Calculated properties

Formula & Case & Method & Remark & Thermochemical onset at 0 K [eV] \\
\hline
gas-phase ion-pair formation e⁻ + InCl2(OSiMe3) → InCl2⁻ + OSiMe3⁺ (rearranged) + e⁻ & - & PBE0-D3(BJ)//ωB97X-D3(BJ) & not checked against measurements & 6.33 \\
gas-phase dissociative electron attachment e⁻ + n-Si4H10 → Si2H5⁻ + Si2H5 & parent molecule: tetrasilane & r2SCAN-D4//ωB97X-D3(BJ) & not checked against measurements & 1.21 \\
dissociation of an isolated V(O)H$_2$ molecule into VH$_2$ and O⁻ upon capture of a free electron & - & PBE0-D3(BJ)//ωB97X-D3(BJ) & not checked against measurements & 4.65 \\
Ir(CO)⁺ + NO + 2e⁻ channel in electron ionization of gas-phase Ir(CO)(NO) & - & ωB97M-V//ωB97X-D3(BJ) & not checked against measurements; unsure, as CCSD(T) disagrees & 10.45 \\
O atom elimination from COBr$_2$ upon gas-phase electron capture to leave the CBr$_2$⁻ anion & - & B2GP-PLYP-D3(BJ)//ωB97X-D3(BJ) & not checked against measurements & 5.33 \\
gas-phase dissociative electron attachment e⁻ + HfCpCl3 → HfCpCl2⁻ + Cl & - & B2GP-PLYP-D3(BJ)//ωB97X-D3(BJ) & not checked against measurements; a ground state's spin is unsure & 4.33 \\
gas-phase EI fragmentation pathway PH(CF$_3$) + e⁻ → P(CF$_3$) + H⁺ + 2e⁻ & - & B2GP-PLYP-D3(BJ)//ωB97X-D3(BJ) & not checked against measurements & 16.78 \\
gas-phase dissociative ionization e⁻ + AlBr3(OMe2) → AlBr3⁺ + Me2O + 2 e⁻ & - & ωB97M-V//ωB97X-D3(BJ) & not checked against measurements & 11.79 \\